| Crystal | Symmetry | Method | Remark | ΔE_mix vs. R-3m SrTl2O2 and R-3m SrK2O2 [meV/atom] |
|---|---|---|---|---|
| monoclinic Sr2KTl3O4 | Cm | HSE12 | doubtful: it includes the strain energy of another functional's geometry | -74.98 |